First-principles data

At the DFT-r2SCAN level, an a-NbTaO<sub>5</sub>/GaN stack (remark: a learned potential made the glass) shows a dielectric layer mass density of 5.191 g/cc and an electronic contribution to the insulator's dielectric constant of 3.956. At the DFT-r2SCAN level, an a-TiO<sub>1.22</sub>N<sub>0.52</sub>/Si stack (remark: a learned potential made the glass; this method failed its lab check) shows a dielectric layer mass density of 3.604 g/cc and an electronic contribution to the insulator's dielectric constant of 6.176. According to DFT-r2SCAN, an a-Ca<sub>0.6</sub>Al<sub>0.4</sub>O<sub>1.2</sub>/GaN stack (remark: a learned potential made the glass) has a dielectric layer mass density of 2.851 g/cc and an electronic contribution to the insulator's dielectric constant of 2.908. According to DFT-r2SCAN, amorphous Ba0.6Al0.4O1.2 on Si (remark: a learned potential made the glass; this method failed its lab check) has a dielectric layer mass density of 4.589 g/cc and an electronic contribution to the insulator's dielectric constant of 3.132. According to DFT-r2SCAN, an a-Ti<sub>0.7</sub>Al<sub>0.3</sub>O<sub>1.85</sub>/4H-SiC stack (remark: a learned potential made the glass) has a dielectric layer mass density of 3.023 g/cc and an electronic contribution to the insulator's dielectric constant of 3.773. According to DFT-r2SCAN, an a-Sc<sub>0.7</sub>Ga<sub>0.3</sub>O<sub>1.5</sub>/Si stack (remark: a learned potential made the glass; this method failed its lab check) has a dielectric layer mass density of 4.095 g/cc and an electronic contribution to the insulator's dielectric constant of 3.966. According to DFT-r2SCAN, an a-Sr<sub>0.8</sub>Si<sub>0.2</sub>O<sub>1.2</sub>/Si stack (remark: a learned potential made the glass; this method failed its lab check) has a dielectric layer mass density of 4.058 g/cc and an electronic contribution to the insulator's dielectric constant of 2.974. At the DFT-r2SCAN level, an a-Al<sub>0.9</sub>Nd<sub>0.1</sub>O<sub>1.09</sub>N<sub>0.27</sub>/SiGe stack (remark: a learned potential made the glass; this method failed its lab check) shows a dielectric layer mass density of 3.512 g/cc and an electronic contribution to the insulator's dielectric constant of 3.167. According to DFT-r2SCAN, an a-Al<sub>0.7</sub>Ga<sub>0.3</sub>O<sub>1.5</sub>/Ge stack (remark: a learned potential made the glass; this method failed its lab check) has a dielectric layer mass density of 3.604 g/cc and an electronic contribution to the insulator's dielectric constant of 2.867. According to DFT-r2SCAN, amorphous Sr0.8Hf0.2O1.2 on GaN (remark: a learned potential made the glass) has a dielectric layer mass density of 5.081 g/cc and an electronic contribution to the insulator's dielectric constant of 3.273. At the DFT-r2SCAN level, amorphous Sc0.7Ta0.3O1.8 on Si (remark: a learned potential made the glass; this method failed its lab check) shows a dielectric layer mass density of 5.198 g/cc and an electronic contribution to the insulator's dielectric constant of 4.100. According to DFT-r2SCAN, an a-Ti<sub>0.7</sub>Sm<sub>0.3</sub>O<sub>1.85</sub>/4H-SiC stack (remark: a learned potential made the glass) has a dielectric layer mass density of 4.548 g/cc and an electronic contribution to the insulator's dielectric constant of 4.349.